Computed values

formula, symmetry, system, method, result
V₅Ge, No. 65, (100)-plane biaxial strain: -0.75%, PBEsol, "density of states within about 0.2 eV of the Fermi level 0.913 states/eV per atom; energy relative to the unstrained cell 1.452 meV/atom; mean in-plane stress, positive in tension -2.289 GPa"
YScTe, No. 129, -, PBEsol, density of states within about 0.2 eV of the Fermi level 0.915 states/eV per atom; shear modulus (Hill average) 37.06 GPa; Young's modulus (Hill average) 95.50 GPa; elastic constant C11 103.5 GPa; elastic constant C12 68.70 GPa; elastic constant C13 51.54 GPa